Computed values

## NbLaS₄ [I4̄m2, No. 119], pressurized to 3 GPa
PBE results
cell volume per atom: 27.2 A^3/atom

## Pt₂Ir₂GeSi₃ [Pm, No. 6], ε_[100] = +3%, uniaxial
PET-OMAD-S (machine-learned potential) results
cell volume per atom: 14.9 A^3/atom

## SnGe5Si10 [P1], -1.2% uniaxial strain along [010]
PBEsol results
cell volume per atom: 21.6 A^3/atom

## B₂AlP₂As [P3m1, No. 156], ε_[0001] = +2.4%, uniaxial
PBE+D3 results
cell volume per atom: 15.4 A^3/atom